Computed values

| formula | system | functional | remark | atoms-in-molecules (AIM) charge on the Ca undergoing attack [e] | net atomic charge of the leaving O from Bader analysis [e] | AIM charge on the attacking hydrogen atom from the reactant molecule [e] | partial charge (Bader) on the transferred H [e] |
|---|---|---|---|---|---|---|---|
| amorphous-phase CaMgSi2O6 | reaction Ca-O + H2 → Ca-H + H-O of one molecule with one Ca-O bond, at one 2.36 Å bond picked as typical, with the attacked Ca bonded to 6 O, and the leaving O to 1 Si, 1 Mg and 1 Ca at angles of 104° and 129° to the bond, in the product | r2SCAN+rVV10 | a learned potential made the glass; other bonds change too; the attacked bond doesn't fully break | 1.61 | -1.53 | -0.74 | 0.67 |